{"formula": "reaction Mo(PhEt)* → Mo* + PhEt* on Mo(110) precovered with 8.0 O per nm²", "case": "1.12 nm² cell, PhEt: ethylbenzene", "xc": "rev-vdW-DF2", "remark": "this method missed its lab check on clean surfaces' barriers; the layer rearranges into a higher form than its reference, and a lower one may exist; only an estimate, as no saddle converged", "reverse reaction barrier with respect to separately adsorbed products [eV]": 1.76}